Calculated properties

r2SCAN meta-GGA run on amorphous ternary oxide containing gallium and zinc in a mole ratio of 2 to 1, O atom (neighbours Ga at 1.81 Å (which has 4 O), Ga at 1.92 Å (4 O), Zn at 2.05 Å (3 O); 2.45 Å from the defect) at interstitial H (charge -1; as H on metal; nearest metals Zn at 1.6 Å, Ga at 1.9 Å, Ga at 2.9 Å, Ga at 2.9 Å and Ga at 3.0 Å) (remark: not checked against measurements; a learned potential made the glass; usually not the lowest form at this charge; without the cell's charged background, about 0.2 eV higher per unit of positive charge; with the core hole its sign may differ) finished: initial-state ΔBE(O 1s) vs. the O mean in the defect-free film = -0.68 eV, initial-state O 1s core-level binding energy shift relative to the same atom in the defect-free structure = -1.10 eV